Simulation summary

compound	space group	functional	result
ZrCuIn	Cmcm, no. 63	DFT (r2SCAN)	n(Zr 4d) per atom summed over filled states 3.3; band center ε_4d − E$_F$ of occupied Zr states -2.19 eV; n(Cu 3d) per atom summed over filled states 9.7; band center ε_3d − E$_F$ of occupied Cu states -3.72 eV; n(In 5s) per atom summed over filled states 1.1; band center ε_5s − E$_F$ of occupied In states -6.60 eV
BaAl3Ge	I4mm	DFT (r2SCAN)	n(Ba 5p) per atom summed over filled states 5.9; band center ε_5p − E$_F$ of occupied Ba states -13.99 eV; n(Al 3p) per atom summed over filled states 2.2; band center ε_3p − E$_F$ of occupied Al states -3.60 eV; n(Ge 4s) per atom summed over filled states 1.4; band center ε_4s − E$_F$ of occupied Ge states -9.05 eV
CoNiIrGa	F$\bar{4}$3m, no. 216	DFT (r2SCAN)	n(Ga 4s) per atom summed over filled states 1.2; band center ε_4s − E$_F$ of occupied Ga states -7.95 eV; n(Ga 4p) per atom summed over filled states 2.6; band center ε_4p − E$_F$ of occupied Ga states -4.49 eV
Ni$_6$GaGe	P4/mmm, no. 123	DFT (r2SCAN)	n(Ge 4s) per atom summed over filled states 1.5; band center ε_4s − E$_F$ of occupied Ge states -9.71 eV; n(Ge 4p) per atom summed over filled states 3.0; band center ε_4p − E$_F$ of occupied Ge states -4.96 eV
CrMnGa	I4mm	DFT (r2SCAN)	n(Ga 4p) per atom summed over filled states 2.6; band center ε_4p − E$_F$ of occupied Ga states -3.70 eV
YCu4Zn8	I4/mmm	DFT (r2SCAN)	n(Y 4d) per atom summed over filled states 2.9; band center ε_4d − E$_F$ of occupied Y states -2.22 eV; n(Cu 3d) per atom summed over filled states 9.8; band center ε_3d − E$_F$ of occupied Cu states -3.35 eV; n(Zn 3d) per atom summed over filled states 10; band center ε_3d − E$_F$ of occupied Zn states -7.54 eV
Gd$_4$Ni$_2$Zn$_3$	P2/m, no. 10	DFT (r2SCAN)	n(Zn 3d) per atom summed over filled states 9.9; band center ε_3d − E$_F$ of occupied Zn states -7.23 eV
Sc$_4$Co$_3$Sb$_4$	Pm, no. 6	DFT (r2SCAN)	n(Sc 3d) per atom summed over filled states 2.0; band center ε_3d − E$_F$ of occupied Sc states -2.20 eV; n(Co 3d) per atom summed over filled states 8.0; band center ε_3d − E$_F$ of occupied Co states -2.00 eV; n(Sb 5s) per atom summed over filled states 1.5; band center ε_5s − E$_F$ of occupied Sb states -10.26 eV
BaAg$_2$Zn$_3$	C2/m, no. 12	DFT (r2SCAN)	n(Ba 5p) per atom summed over filled states 6.0; band center ε_5p − E$_F$ of occupied Ba states -14.09 eV; n(Ag 4d) per atom summed over filled states 9.9; band center ε_4d − E$_F$ of occupied Ag states -5.14 eV; n(Zn 3d) per atom summed over filled states 10; band center ε_3d − E$_F$ of occupied Zn states -7.59 eV
Ba$_2$Pd$_6$AsP	R$\bar{3}$m, no. 166	DFT (r2SCAN)	n(Ba 5p) per atom summed over filled states 6.0; band center ε_5p − E$_F$ of occupied Ba states -13.65 eV; n(Pd 4d) per atom summed over filled states 9.4; band center ε_4d − E$_F$ of occupied Pd states -2.88 eV; n(As 4s) per atom summed over filled states 1.6; band center ε_4s − E$_F$ of occupied As states -11.91 eV
La2ScCu	P4mm	DFT (r2SCAN)	n(Cu 3d) per atom summed over filled states 9.7; band center ε_3d − E$_F$ of occupied Cu states -3.16 eV
Mg$_3$Pd$_3$Sn	Cmmm, no. 65	DFT (r2SCAN)	n(Pd 4d) per atom summed over filled states 9.6; band center ε_4d − E$_F$ of occupied Pd states -3.44 eV; n(Sn 5s) per atom summed over filled states 1.5; band center ε_5s − E$_F$ of occupied Sn states -7.83 eV; n(Sn 5p) per atom summed over filled states 3.3; band center ε_5p − E$_F$ of occupied Sn states -3.19 eV
Tl$_3$AgZr$_2$Se$_6$	C2/m, no. 12	r²SCAN+rVV10	n(Tl 6s) per atom summed over filled states 1.8; occupied Tl 6s band center relative to the valence band maximum -5.24 eV; n(Tl 6p) per atom summed over filled states 1.0; n(Ag 4d) per atom summed over filled states 9.9; occupied Ag 4d band center relative to the valence band maximum -3.71 eV; n(Zr 4d) per atom summed over filled states 2.6
Cs$_2$CrTiS$_4$	Fddd, no. 70	r²SCAN+rVV10	n(Cs 5p) per atom summed over filled states 6.0; occupied Cs 5p band center relative to the valence band maximum -8.93 eV; n(Cr 3d) per atom summed over filled states 4.8; occupied Cr 3d band center relative to the valence band maximum -2.22 eV; n(Ti 3d) per atom summed over filled states 2.7; n(S 3p) per atom summed over filled states 4.8
LaWO$_4$Br	C2/m, no. 12	DFT (r2SCAN)	n(La 5d) per atom summed over filled states 1.1; occupied La 5d band center relative to the valence band maximum -3.60 eV; n(La 4f) per atom summed over filled states 0.2; occupied La 4f band center relative to the valence band maximum -2.71 eV; n(W 5d) per atom summed over filled states 3.1; occupied W 5d band center relative to the valence band maximum -5.09 eV
BiPd$_2$Te$_2$	P6$_3$/mmc, no. 194	r²SCAN+rVV10	n(Te 5s) per atom summed over filled states 1.9; band center ε_5s − E$_F$ of occupied Te states -11.43 eV; n(Te 5p) per atom summed over filled states 4.1; band center ε_5p − E$_F$ of occupied Te states -3.13 eV
Pd$_{12}$PtIn$_3$	P4/mmm, no. 123	DFT (r2SCAN)	n(In 5p) per atom summed over filled states 1.9; band center ε_5p − E$_F$ of occupied In states -3.65 eV
CsRhS$_2$	R$\bar{3}$m, no. 166	DFT (r2SCAN)	n(Cs 5p) per atom summed over filled states 5.9; occupied Cs 5p band center relative to the valence band maximum -9.50 eV; n(Rh 4d) per atom summed over filled states 7.9; occupied Rh 4d band center relative to the valence band maximum -2.35 eV; n(S 3p) per atom summed over filled states 4.7; occupied S 3p band center relative to the valence band maximum -3.19 eV
BaScBi	I4/mmm, no. 139	r²SCAN+rVV10	n(Bi 6p) per atom summed over filled states 4.5; band center ε_6p − E$_F$ of occupied Bi states -2.71 eV
Zn$_4$Si$_2$O$_7$(OH)$_2$	Cm, no. 8	DFT (r2SCAN)	n(O 2p) per atom summed over filled states 5.3; occupied O 2p band center relative to the valence band maximum -2.80 eV
Cu9Ag	Pmmm	DFT (r2SCAN)	n(Cu 3d) per atom summed over filled states 9.8; band center ε_3d − E$_F$ of occupied Cu states -2.96 eV; n(Ag 4d) per atom summed over filled states 9.8; band center ε_4d − E$_F$ of occupied Ag states -5.30 eV
Bi$_3$O$_4$At	P4/mmm, no. 123	DFT (r2SCAN)	n(Bi 6s) per atom summed over filled states 1.8; occupied Bi 6s band center relative to the valence band maximum -9.11 eV; n(Bi 6p) per atom summed over filled states 1.4; occupied Bi 6p band center relative to the valence band maximum -4.14 eV; n(O 2p) per atom summed over filled states 5.0; occupied O 2p band center relative to the valence band maximum -3.19 eV
Sc$_4$Pt$_7$Ga$_6$	Im$\bar{3}$m, no. 229	DFT (r2SCAN)	n(Sc 3d) per atom summed over filled states 1.8; band center ε_3d − E$_F$ of occupied Sc states -2.60 eV; n(Pt 5d) per atom summed over filled states 8.9; band center ε_5d − E$_F$ of occupied Pt states -3.82 eV; n(Ga 4s) per atom summed over filled states 1.2; band center ε_4s − E$_F$ of occupied Ga states -7.06 eV
LaPdAgIn	R3m, no. 160	DFT (r2SCAN)	n(Ag 4d) per atom summed over filled states 9.7; band center ε_4d − E$_F$ of occupied Ag states -5.07 eV; n(In 5s) per atom summed over filled states 1.2; band center ε_5s − E$_F$ of occupied In states -5.81 eV; n(In 5p) per atom summed over filled states 2.3; band center ε_5p − E$_F$ of occupied In states -2.09 eV